Simulation summary

Q: What does PBE0-D3(BJ)/SMD//B3LYP-D4 with no outer waters give for the aqueous conversion of [Fe(CN)(H2O)5]⁺ (octahedral, quintet, ligand bound by 1 C) to [Fe(CN)(H2O)4]⁺ (trigonal bipyramidal, quintet, ligand bound by 1 C) (balanced by liquid water; ligand, in any protonation state: cyanide) (remark: not checked against measurements)?
A: The ΔG°(25 °C) is 8.0 kJ mol⁻¹.

Task: estimate the PBE0-D3(BJ)/SMD//B3LYP-D4 with no outer waters result for the aqueous conversion of [Zn(C3H10N2)(H2O)4]²⁺ (octahedral, singlet, ligand bound by 2 amine N) to [Zn(C3H10N2)(H2O)2]²⁺ (tetrahedral, singlet, ligand bound by 2 amine N) (balanced by liquid water; ligand, in any protonation state: 1,3-diaminopropane) (remark: not checked against measurements).
Answer: ΔG°(25 °C) -0.2 kJ mol⁻¹

Task: estimate the ωB97M-V/SMD//B3LYP-D4 with no outer waters result for the aqueous conversion of [Al(C2H6O7P2)(H2O)5]⁺ (octahedral, singlet, ligand bound by 1 phosphoryl O, protonated at alcohol O and phosphoryl O ×2) to [Al(C2H6O7P2)(H2O)4]⁺ (octahedral, singlet, ligand bound by 2 phosphoryl O, protonated at alcohol O and phosphoryl O ×2) (balanced by liquid water; ligand, in any protonation state: 1-hydroxyethane-1,1-diphosphonate) (remark: not checked against measurements).
Answer: ΔG°(25 °C) -17.1 kJ mol⁻¹

Q: What does PBE0-D3(BJ)/SMD//B3LYP-D4 with no outer waters give for the aqueous conversion of [Ti(NO2)(OH)3(H2O)] (distorted octahedral, singlet, ligand bound by 2 O) to [Ti(NO2)(OH)3(H2O)2] (octahedral, singlet, ligand bound by 1 O) (balanced by liquid water; ligand, in any protonation state: nitrite) (remark: not checked against measurements)?
A: The ΔG°(25 °C) is 10.8 kJ mol⁻¹.

Q: What does LC-ωPBE-D3(BJ)/SMD//B3LYP-D4 with no outer waters give for the aqueous conversion of [Co(NH2OH)2(H2O)4]²⁺ (octahedral, quartet, ligand bound by 1 O on N and 1 amine N, protonated at O on N and amine N) to [Co(NH2OH)2(H2O)3]²⁺ (square pyramidal, quartet, ligand bound by 1 O on N and 1 amine N, protonated at O on N and amine N) (balanced by liquid water; ligand, in any protonation state: hydroxylamine) (remark: not checked against measurements)?
A: The ΔG°(25 °C) is 20.4 kJ mol⁻¹.

Task: estimate the PBE0-D3(BJ)/SMD//B3LYP-D4 with no outer waters result for the aqueous conversion of [Mg(HO2)(H2O)5]⁺ (octahedral, singlet, ligand bound by 1 O, protonated at O) to [Mg(HO2)(H2O)4]⁺ (octahedral, singlet, ligand bound by 1 O and 1 OH, protonated at coordinated O) (balanced by liquid water; ligand, in any protonation state: peroxide) (remark: not checked against measurements).
Answer: ΔG°(25 °C) 2.8 kJ mol⁻¹

Q: What does ωB97M-V/SMD//B3LYP-D4 with no outer waters give for the aqueous conversion of [Mg(C6H4O2)(H2O)4] (octahedral, singlet, ligand bound by 2 phenolic O) to [Mg(C6H5O2)(OH)(H2O)3] (octahedral, singlet, ligand bound by 1 phenolic O and 1 phenolic OH, protonated at coordinated phenolic O) (balanced by liquid water; ligand, in any protonation state: catecholate) (remark: not checked against measurements)?
A: The ΔG°(25 °C) is 22.8 kJ mol⁻¹.

Task: estimate the r2SCAN-D4/SMD//B3LYP-D4 with no outer waters result for the aqueous conversion of [Ni(NH3)4(H2O)2]²⁺ (octahedral, triplet) to [Ni(NH3)4(H2O)]²⁺ (square pyramidal, triplet) (equation balanced using liquid H2O) (remark: not checked against measurements).
Answer: ΔG°(25 °C) 17.2 kJ mol⁻¹

Q: What does PBE0-D3(BJ)/SMD//B3LYP-D4 with no outer waters give for the aqueous conversion of [Ni(H2P2O7)(H2O)5] (octahedral, triplet, ligand bound by 1 phosphoryl O, protonated at phosphoryl O ×2) to [Ni(H2P2O7)(H2O)4] (octahedral, triplet, ligand bound by 2 phosphoryl O, protonated at phosphoryl O ×2) (balanced by liquid water; ligand, in any protonation state: pyrophosphate) (remark: not checked against measurements)?
A: The ΔG°(25 °C) is -6.9 kJ mol⁻¹.

Q: What does r2SCAN-D4/SMD//B3LYP-D4 with no outer waters give for the aqueous conversion of [Si(C2O4)(OH)4]²⁻ (octahedral, singlet, ligand bound by 2 carboxyl O) to [SiO(C2O4)(OH)2]²⁻ (tetrahedral, singlet, ligand bound by 1 carboxyl O) (balanced by liquid water; ligand, in any protonation state: oxalate) (remark: not checked against measurements)?
A: The ΔG°(25 °C) is 8.9 kJ mol⁻¹.

Task: estimate the PBE0-D3(BJ)/SMD//B3LYP-D4 with no outer waters result for the aqueous conversion of [CoCl2(OH)(H2O)2]⁻ (trigonal bipyramidal, quartet) to [CoCl2(OH)(H2O)]⁻ (tetrahedral, quartet) (equation balanced using liquid H2O) (remark: not checked against measurements).
Answer: ΔG°(25 °C) -17.0 kJ mol⁻¹

Q: What does ωB97M-V/SMD//B3LYP-D4 with 12 explicit outer waters and a learned potential's vibrations give for the aqueous conversion of [In(CH3N5)(OH)(H2O)4]²⁺ (octahedral, singlet, ligand bound by 1 ring N, protonated at ring N) to [In(CH3N5)(OH)(H2O)5]²⁺ (pentagonal bipyramidal, singlet, ligand bound by 1 ring N, protonated at ring N) (balanced by liquid water; ligand, in any protonation state: 5-aminotetrazolate) (remark: not checked against measurements; unsure by about 10 kJ/mol)?
A: The ΔG°(25 °C) is 29.0 kJ mol⁻¹.